Calculated properties

Within DFT (r2SCAN), CuIn3P2S2 (P-4m2) is found to have a bulk modulus K of 70 GPa.
monoclinic SnAsSe (C2/m) was studied in r2SCAN+rVV10, where its bulk modulus K equals 25 GPa.
HfZrC (Imma) was studied in DFT (r2SCAN), where its bulk modulus K equals 142 GPa.
cubic Ti3PtN (Pm-3m) was studied in DFT (r2SCAN), where its bulk modulus K equals 217 GPa.
cubic ordered Ge0.875Si0.125Te (Fm-3m) was studied in r2SCAN+rVV10, where its bulk modulus K equals 56 GPa.
ThRu2 (Fd-3m) (no spin) was studied in DFT (r2SCAN), where its bulk modulus K equals 184 GPa.
Ag2CuVTe4 (P-42m) was studied in r2SCAN+rVV10, where its bulk modulus K equals 26 GPa.
hexagonal titanium monoxide (P-62m) was studied in DFT-PBEsol, where its bulk modulus K equals 238 GPa.
NbVGaC (P-3m1) was studied in DFT (r2SCAN), where its bulk modulus K equals 181 GPa.
Within r2SCAN+rVV10, tetragonal In2BiP (I-42d) is found to have a bulk modulus K of 51 GPa.
beta-gallium oxyhydroxide was studied in DFT (r2SCAN), where its bulk modulus K equals 153 GPa.
Cd4Te3Se (Pmn21) was studied in r2SCAN+rVV10, where its bulk modulus K equals 45 GPa.
cubic ordered Sr0.75Ca0.25O (Pm-3m) was studied in DFT (r2SCAN), where its bulk modulus K equals 98 GPa.
Within DFT (r2SCAN), orthorhombic Hf3ZnO (Cmcm) is found to have a bulk modulus K of 161 GPa.
Within DFT (r2SCAN), tetragonal Cs3Mg2Cl7 (I4/mmm) is found to have a bulk modulus K of 25 GPa.
RhSi (Pnma) was studied in r2SCAN+rVV10, where its bulk modulus K equals 218 GPa.
tetragonal TiV2N (P4/nmm) was studied in DFT (r2SCAN), where its bulk modulus K equals 200 GPa.
Within DFT (r2SCAN), rhombohedral Y3InO6 (R-3) is found to have a bulk modulus K of 153 GPa.
Within r2SCAN+rVV10, rhombohedral CdAlBiTe (R3m) is found to have a bulk modulus K of 44 GPa.
triclinic Li4V3OF11 (P1) was studied in r2SCAN+U, where its bulk modulus K equals 67 GPa.
Within r2SCAN+rVV10, L21 YPd2In is found to have a bulk modulus K of 119 GPa.
Within DFT-PBEsol, orthorhombic Fe3Al2Ge4 (Cmcm) is found to have a bulk modulus K of 163 GPa.
Within DFT (r2SCAN), rhombohedral Fe2Co2Ge (R-3m) is found to have a bulk modulus K of 184 GPa.
hexagonal ScNbN2 (P63/mmc) was studied in r2SCAN+rVV10, where its bulk modulus K equals 284 GPa.